Simulation summary

YSc3Cu4Si4 (space group C2/m) by r2SCAN (remark: doubtful: the cell and its end members may not have kept one structure) → ΔH_mix relative to YCuSi (P63/mmc) and ScCuSi (P63/mmc) 10.3 meV atom⁻¹